First-principles data

With DFT-r2SCAN, we obtain for Co1 F3 Rb1 (P6$_{3}$/mmc) a formation energy from the elements of -2.59 eV/atom.
With DFT-r2SCAN, we obtain for In8 Na1(301) (I4/mmm) a WF of 3.68 eV.
Calculations on Ag2 Ca1 Ge2 (I4/mmm) (compare: mixture) with DFT (LDA) yield a calculated LDA band gap of 0.00 eV.
Calculations on Ti2NbZn (F-43m) (double counting: fixed, bands: pbesol, kelvin: 600) with PBEsol+DMFT at 600 K with a fixed double counting, paramagnetic yield a PM-state E$_{gap}$ (DMFT) of 0.0 eV, a DMFT mass enhancement of 1.36, an electronic specific heat coefficient γ per formula unit from dynamical mean-field theory of 21.5 mJ/(mol K²), a largest screened local moment along one axis from paramagnetic DMFT of 0.61 μ_B and a largest single-axis instantaneous local moment from dynamical mean-field theory of 1.80 μ_B.
Calculations on Al3 Ir1 Ti2 (P6$_{3}$/mmc) with DFT-r2SCAN yield a magnetic moment of 0.39 μ_B/atom.
With DFT-HSE06, we obtain for laihunite (Fe$_{3}$Si$_{2}$O$_{8}$) a calculated band gap of 1.91 eV.
Calculations on Ge1 K2 Se3 (P$\bar{1}$) with an optimally tuned hybrid (PBE-based, with a spin-orbit correction) yield a calculated lowest direct band gap minus fundamental band gap from the optimally tuned hybrid of 0.12 eV.
With DFT-r2SCAN, we obtain for Fe2 Lu3 Si3 (Cmcm) a shear modulus of elasticity of 83 GPa and a Young modulus of 196 GPa.
Calculations on corundum-type Ti2O3 (R-3c) with a learned potential, Reuss's bound at 300 K, on a structure that the potential relaxed and DFT didn't yield a Reuss bulk modulus at 300 K from a machine-learning interatomic potential of 211.8 GPa. When Ti2O3 (R-3c) is measured, the bulk modulus is 207.6 GPa (adiabatic).
Calculations on Al1 In1 O3 (P6$_{3}$/mmc) with DFT-r2SCAN yield a formation energy from the elements of -2.56 eV/atom.
With r2SCAN+U, we obtain for Ni2ZrO4 (Fd-3m) a bulk elastic modulus of 180 GPa.
With r2SCAN+U, we obtain for Cs2 F5 Mn1 (P4/mmm) a volume per atom of 21.7 Å³/atom.
With DFT-r2SCAN, we obtain for Ge1 Ta1 (Pnma) a bulk elastic modulus of 182 GPa.
With DFT-r2SCAN, we obtain for O4 S1 Zn1 (F$\bar{4}$3m) a bulk elastic modulus of 79 GPa.
Calculations on H1 K1 O8 P2 Zn2 (P$\bar{1}$) with DFT-r2SCAN yield a formation energy from the elements of -2.14 eV/atom.
Calculations on AgBi5S8 (C2/m) with Slack's formula on r2SCAN's elastic constants yield a lattice thermal conductivity at 300 K from the Slack model of 1.0 W m⁻¹ K⁻¹.
With DFT-r2SCAN, we obtain for defect chalcopyrite ZnIn$_{2}$Se$_{4}$ a calculated band gap of 1.50 eV. Measurements on it find a band gap of 1.82 eV (defect chalcopyrite, 298 K).
Calculations on Mn2Fe5Al (P4/mmm) with DFT-r2SCAN yield a formation energy from the elements of -0.03 eV/atom.
With r2SCAN+rVV10, we obtain for Ge1 N3 Sc4(10$\bar{1}$0) (P6$_{3}$/mmc) a specific surface energy of 1.68 J m⁻².
With DFT-r2SCAN, we obtain for Al4 Ca1 O8 Pb1(101) (Imm2) a specific surface energy of 1.50 J m⁻².
With DFT-r2SCAN, we obtain for Mg1 Zn4 Zr3 (I4/mmm) a formation energy from the elements of -0.29 eV/atom.
With DFT-r2SCAN, we obtain for Cd3 Rh2 Tb3 (P$\bar{6}$2m) a mass density of 9.44 g/cm^3, a ΔE vs. competing phases of -2 meV/atom and a total DOS at the Fermi energy of 0.83 per eV per atom.
Calculations on Hg2Cd2ZnSe5 (I-4m2) with derived from DFT (r2SCAN) yield a r2SCAN mean-field band gap underlying one-shot GW of 0.32 eV.
Calculations on Co1 Mn2 (I4/mmm) with DFT-r2SCAN yield a maximum local magnetic moment of 3.40 μ_B, a J$_{s}$ of 0.00 T, a magnitude of the spin polarization at the Fermi level of 0.00 % and an energy advantage of parallel spin alignment over the best alternative arrangement of -182.9 meV per magnetic atom.